formula, case, theory, remark, relative weight of the specified vibration in the band [%]
amorphous SiO2 with 4.1 OH/nm², "band of the antisymmetric Si-C stretch of CH3 bonded to Si (mixed with the rock of CH3 bonded to Si; motion of the slab's own bonds; 2 modes per cell) at the reacting site after the step O-H* + SiMe3Cl → O-SiMe3* + HCl, in-plane cell area of 1.5 nm²", r2SCAN+rVV10, "one small patch, and a learned potential made the glass; the product may have lower forms; less sure, as it couples to atoms that were held", 40
amorphous InGaZnO4 with 6.9 OH/nm², "band of the bend of OH bonded to Al and Zn (mixed with the bend of OH bonded to two Zn; the higher in wavenumber of 2 such; one mode per cell) at the reacting site after the step O-AlCl2* + H2O → O-AlCl(OH)* + HCl (earlier: AlCl3 monomer binds at O-H and loses Cl as HCl), in-plane cell area of 1.2 nm²", r2SCAN+rVV10, "one small patch, and a learned potential made the glass; noisy force constants; the product may have lower forms", 52
adsorbate-free Mo(110), "band of the rock of CH3 bonded to C (mixed with the C-C stretch of CH3 bonded to C; the lower in wavenumber of 2 such; one mode per cell) at the reacting site after the step EtSH → SEt* + H* (EtSH dissociates at a bond to H), in-plane cell area of 1.1 nm²", r2SCAN+rVV10, the product may have lower forms, 47
bare Rh(111), "band of the skeletal bend at N bonded to two C and two Rh (mixed with the symmetric Rh-N stretch of N bonded to two C and two Rh; rock of CH3 bonded to N; the higher in wavenumber of 2 such; one mode per cell) at the reacting site before the step NMe2* + H* → HNMe2 (earlier: HNMe2 dissociates at a bond to H), 1.0 nm² cell", r2SCAN+rVV10, -, 48
Si(100)-(2×1) with the dangling bond of each dimer atom saturated by H, "band of the C-C stretch of CH3 bonded to C (mixed with the wag of CH2 bonded to C and Si; one mode per cell) at the reacting site after the step Si-H* + Si(nPr)(OMe)3 → Si-Si(nPr)(OMe)2* + MeOH, in-plane cell area of 1.2 nm²", r2SCAN+rVV10, the product may have lower forms, 63
amorphous Al2O3 with 7.2 OH/nm², "band of the bend of OH bonded to two Al (the 3rd highest in wavenumber of 4 such; one mode per cell) at the reacting site after the step O-H* + HfCl4 → O-HfCl3* + HCl, in-plane cell area of 1.1 nm²", r2SCAN+rVV10, "one small patch, and a learned potential made the glass; other bonds also changed, which the equation doesn't show; the product may have lower forms", 77
adsorbate-free Ru(0001), "band of the symmetric stretch of H bonded to Ru and Si (mixed with the antisymmetric stretch of H bonded to Ru and Si; 2 modes per cell) at the reacting site before the step SiH3* → SiH2* + H* (earlier: SiH4 dissociates at its bond to H), in-plane cell area of 1.0 nm²", r2SCAN+rVV10, "other bonds also changed, which the equation doesn't show", 68
(0001) surface of β-Si3N4 bearing 6.0 NH2 and 6.0 NH per square nanometer, "band of the wag of NH2 bonded to Hf and Si (mixed with the twist of NH2 bonded to Hf and Si; the highest in wavenumber of 4 such; one mode per cell) at the reacting site after the step N-H* + HfBr4 → N-HfBr3* + HBr, in-plane cell area of 1.5 nm²", r2SCAN+rVV10, the product may have lower forms, 46
"hydroxylated m-HfO2(-111) surface (OH coverage: 2.3 nm⁻² terminal, 2.3 nm⁻² bridging)", "band of the antisymmetric Hf-O stretch of O bonded to three Hf and Si (mixed with the skeletal bend at Si bonded to three Cl and two O; one mode per cell) at the reacting site after the step O-H* + SiCl4 → O-SiCl3* + HCl, in-plane cell area of 1.3 nm²", r2SCAN+rVV10, "the product may have lower forms; less sure, as it couples to atoms that were held", 42